Simulation summary

Calculations on Cd<sub>Ga</sub> in LaAuGa<sub>2</sub>Al<sub>4</sub> (P4/mmm) (1 in 8) with DFT (r2SCAN) yield a substitution energy of 0.62 eV.
With HSE06+D3(BJ), we obtain for Sb<sub>P</sub> (site 2 of 2) in HgP<sub>2</sub> (Cm) (1 in 24) a substitution energy of 0.45 eV.
With PET-OMAD-S (machine-learned potential), we obtain for Bi<sub>Te</sub> in HfSnS<sub>2</sub>Te<sub>2</sub> (Imma) (1 in 8) a substitution energy of 0.70 eV.
Calculations on Hg<sub>Cd</sub> in CdZn<sub>4</sub>SeTe<sub>4</sub> (Cm) (1 in 5) with DFT (r2SCAN) yield a substitution energy of 0.87 eV.
With r2SCAN+SOC, we obtain for F<sub>B</sub> in W<sub>2</sub>B (I4/mcm) (1 in 8) a substitution energy of 3.64 eV.
Calculations on Sb<sub>Te</sub> (next to 1 Hg and 3 Zn) in HgZn<sub>3</sub>SeTe<sub>3</sub> (P3m1) (1 in 12) with DFT (LDA) (remark: doubtful: it includes the strain energy of another functional's geometry) yield a substitution energy of 0.96 eV.
With PET-OMat-S (machine-learned potential), we obtain for Li substituting for Zn in Sc4AuZnGa2 (R-3m) (1 in 4) a substitution energy of 0.44 eV.
With DFT (LDA), we obtain for Ge substituting for Si (site 3 of 3) in 5H-CaAlSi (P-6m2) (1 in 20) (remark: doubtful: it includes the strain energy of another functional's geometry) a substitution energy of -0.26 eV.
Calculations on As<sub>S</sub> in CuAu-type CuInS<sub>2</sub> (1 in 16) with DFT (r2SCAN) yield a substitution energy of 1.45 eV.
With DFT (LDA), we obtain for Pt<sub>Sb</sub> (site 1 of 2) in trigonal GeSb<sub>4</sub>Te<sub>7</sub> (1 in 16) (remark: doubtful: it includes the strain energy of another functional's geometry) a substitution energy of 0.36 eV.
With r2SCAN+D3(BJ), we obtain for Al substituting for Ti in BaSrTiSe4 (P21/m) (1 in 4) (remark: doubtful) a substitution energy of 1.67 eV.
With DFT (LDA), we obtain for Fe<sub>Ni</sub> in Ta<sub>3</sub>Ni (Pm-3n) (1 in 8) (remark: doubtful: it includes the strain energy of another functional's geometry) a substitution energy of -0.23 eV.